First-principles data

compound, space group, method, result
InAl3As4, P-43m, r²SCAN + spin-orbit coupling, spin-orbit split-off energy 0.31 eV; SOC-induced valence-band spin splitting 0.00 meV; spin splitting of the conduction band 0.00 meV
LaSF, P-6m2, r²SCAN + spin-orbit coupling, spin-orbit split-off energy 0.17 eV; SOC-induced valence-band spin splitting 0.00 meV; spin splitting of the conduction band 0.00 meV
Rb2KAlCl6, Fm-3m, r²SCAN + spin-orbit coupling, spin-orbit split-off energy 0.066 eV; SOC-induced valence-band spin splitting 0.00 meV; linear spin-splitting coefficient for holes 0.00 eV Å; spin splitting of the conduction band 0.00 meV; spin-splitting coefficient α for conduction electrons 0.00 eV Å
CsLi3Sr4Cl12, Im-3, r²SCAN + spin-orbit coupling, spin-orbit split-off energy 0.016 eV; SOC-induced valence-band spin splitting 0.00 meV; linear spin-splitting coefficient for holes 0.00 eV Å; spin splitting of the conduction band 0.00 meV; spin-splitting coefficient α for conduction electrons 0.00 eV Å
KNbBr6, F-43m, r²SCAN + spin-orbit coupling, spin-orbit split-off energy 0.27 eV; SOC-induced valence-band spin splitting 0.00 meV; spin splitting of the conduction band 0.00 meV
Sr8P5Cl, I-4, r²SCAN + spin-orbit coupling, spin-orbit split-off energy 0.056 eV; SOC-induced valence-band spin splitting 0.00 meV; spin splitting of the conduction band 0.00 meV
Cs2SBr6, Fm-3m, r²SCAN + spin-orbit coupling, spin-orbit split-off energy 0.26 eV; SOC-induced valence-band spin splitting 0.00 meV; linear spin-splitting coefficient for holes 0.00 eV Å; spin splitting of the conduction band 0.00 meV; spin-splitting coefficient α for conduction electrons 0.00 eV Å
K2CaSnSe4, I-42m, r²SCAN + spin-orbit coupling, spin-orbit split-off energy 0.20 eV; SOC-induced valence-band spin splitting 11 meV; linear spin-splitting coefficient for holes 0.17 eV Å; spin splitting of the conduction band 0.00 meV